Computed values

Nb3W5 (Im-3m) was studied in SCAN, where its calculated bandgap energy equals 0.00 eV.